Calculations on TaNbN2 in P-3m1 (+0.75% biaxial strain in the (11-20) plane) with MS-B86bl yield an electronic density of states near the Fermi level (within about 0.2 eV) of 0.247 states/eV per atom, an E_strained − E_unstrained of 2.141 meV atom⁻¹ and an average in-plane normal stress (+ tensile, − compressive) of 4.657 GPa.
With HISS, we obtain for V2CrTi in No. 123 a calculated electronic band gap of 0.00 eV.
With r2SCAN+D3(BJ), we obtain for bismuth disulfide in No. 12 (+1.6% uniaxial strain parallel to [001]) an effective mass of electrons of 0.46 m0.
Calculations on RuCuAl in No. 74 (+0.5% uniaxial strain parallel to [001]) with PBEsol yield an electronic density of states near the Fermi level (within about 0.2 eV) of 0.837 states/eV per atom, a spin polarization near EF of -16.46 %, a largest on-site spin moment of 0.459 μB, an E_strained − E_unstrained of 0.219 meV atom⁻¹ and an applied uniaxial stress (σ > 0 for tension) of 1.257 GPa.
Calculations on In2HfSiO7 in Cm (-0.8% uniaxial strain along [001]) with PET-OMAD-S (machine-learned potential) yield a mean atomic volume of 13.5 Å³ per atom.
Calculations on AgSbH6 in No. 123 (67% unlike-species pairs, P4/mmm ordering) with PBEsol yield a mean atomic volume of 12.9 Å³ per atom.
With LDA, we obtain for Li5NBr2 in Immm (+1.5% biaxial strain in the (001) plane) a calculated smallest valence-to-conduction band gap at the same k-point of 2.245 eV.
With PBEsol, we obtain for LuCu6Se8 in No. 225 an electronic density of states near the Fermi level (within about 0.4 eV) of 0.325 states/eV per atom.
Calculations on CoNiGe2Si2 in R3m with rMS-RPBEl yield an electronic density of states near the Fermi level (within about 0.2 eV) of 0.200 states/eV per atom.
With PET-MAD-S 1.6 (machine-learned potential), we obtain for Al5P2AsSb2 in No. 160 (43% unlike-species pairs, R3m ordering) a mean atomic volume of 24.4 Å³ per atom.
Calculations on CdCr2GeO6 in R3 with mTASK yield a magnetic moment per atom of 0.60 μB per atom.
Calculations on Sr4TaSbN2O6 in No. 38 with r2SCAN yield a mean atomic volume of 14.8 Å³ per atom.
Calculations on NaLi2InF6 in No. 146 with evGW0@r2SCAN yield a calculated smallest valence-to-conduction band gap at the same k-point of 9.970 eV.
Calculations on Mg4Rh2PtAu in No. 166 with PET-OMAD-S (machine-learned potential) yield a mean atomic volume of 15.2 Å³ per atom.
With HSE06, we obtain for Na2ScCrO4 in No. 10 a mean atomic volume of 11.0 Å³ per atom.
Calculations on Ba2MgS2Br2 in I4/mmm (+3.6% biaxial strain in the (001) plane, other dimensions held) with r2SCAN+D4 yield an average in-plane normal stress (+ tensile, − compressive) of 3.143 GPa.